First-principles data

B3LYP-D4/C-PCM predicts that the Si(NH2)3-NH2 cluster (model of silicon nitride) at the second transition state of aqueous Si-N cleavage by F⁻ (no further explicit waters, etchant at 1 mol/L, associative path; at this point: Si-N breaks) has a Si–N distance to the leaving group of 2.966 Å and an imaginary frequency magnitude of 131 cm-1.
B3LYP-D4/C-PCM gives the first transition state in the aqueous cleavage of the Si-N bond of Si(NH2)3-NH2 (a cluster model of silicon nitride) by water (6 further explicit waters, in pure water, associative path; at this point: Si-O forms) a Si–N distance to the leaving group of 1.722 Å, an imaginary frequency magnitude of 129 cm-1, a r(Si–O, forming) of 2.606 Å and an angle between the incoming and leaving groups at the reaction center of 76 degrees.
B3LYP-D4/C-PCM predicts that the second transition state in the aqueous cleavage of the Si-N bond of Si(OH)3-NHSi(OH)3 (a silicon nitride cluster model) by HF with H3PO4 (3 further explicit waters, etchant at 1 mol/L, its parts already together, associative path; at this point: Si-N breaks) has a Si–N distance to the leaving group of 2.410 Å and an imaginary frequency magnitude of 149 cm-1.
B3LYP-D4/C-PCM gives the third saddle point along the aqueous acidic hydrolysis path of the Si-N bond of Si(OH)3-NHSi(NH2)3 (cluster model for silicon nitride) with H3O⁺ (3 further explicit waters, etchant at 1 mol/L, associative path; at this point: Si-N breaks) a Si–N distance to the leaving group of 2.366 Å and an imaginary frequency magnitude of 158 cm-1.
B3LYP-D4/C-PCM predicts that the first intermediate of Si-N bond cleavage by H3PO4 in the silicon nitride cluster model Si(NH2)2(OH)-NHSiH3 in water (4 further explicit waters, etchant at 1 mol/L, associative path; at this point: adduct) has a Si–N distance to the leaving group of 1.728 Å.
B3LYP-D4/C-PCM predicts that the second intermediate in the aqueous cleavage of the Si-N bond of SiCl(OH)2-NHSiH3 (a cluster model of nitride with leftover Cl) by H2PO4⁻ (3 further explicit waters, etchant at 1 mol/L, associative path; at this point: adduct) has a Si–N distance to the leaving group of 1.915 Å.
B3LYP-D4/C-PCM gives the first transition state in the aqueous cleavage of the Si-N bond of Si(OH)3-NHSi(OH)3 (a cluster model of silicon nitride) by F⁻ with NH4⁺ (3 further explicit waters, etchant at 1 mol/L, its parts already together, associative path; at this point: Si-F forms) a Si–N distance to the leaving group of 1.718 Å, an imaginary frequency magnitude of 170 cm-1, a r(Si–F, forming) of 2.209 Å and an angle between the incoming and leaving groups at the reaction center of 85 degrees.
B3LYP-D4/C-PCM gives the second intermediate in the aqueous cleavage of the Si-N bond of SiF-NH at a corner of the cage Si4(NH)6, whose other corners bear H (a cluster model of silicon nitride) by F⁻ (3 further explicit waters, etchant at 1 mol/L, associative path; at this point: adduct) a Si–N distance to the leaving group of 1.745 Å.